- GdRh$_{2}$Si$_{2}$ in I4/mmm: HSEsol (remark: in its own antiferromagnetic order) magnetic moment 0.00 Bohr magnetons per atom
- Y$_{5}$Pb$_{3}$ in P6$_{3}$/mcm: SCAN magnetic moment 0.00 Bohr magnetons per atom
- nickelphosphide (Ni$_{3}$P): DFT-HSE06 magnetic moment 0.21 Bohr magnetons per atom
- TlAgSe2 in P-31m: RPBE magnetic moment 0.00 Bohr magnetons per atom
- CuHg(SeO$_{3}$)$_{2}$ in P2$_{1}$/c: rVV10 (remark: in its own antiferromagnetic order) magnetic moment 0.00 Bohr magnetons per atom
- CuAl$_{2}$O$_{4}$ spinel: r2SCAN0 (remark: in its own antiferromagnetic order) magnetic moment 0.00 Bohr magnetons per atom
- roaldite (Fe$_{4}$N): LAK magnetic moment 2.24 Bohr magnetons per atom; vs observed: saturation moment per atom 1.77 μB (γ′, antiperovskite, 0 K)
- L12 ScRh$_{3}$: revPBE magnetic moment 0.00 Bohr magnetons per atom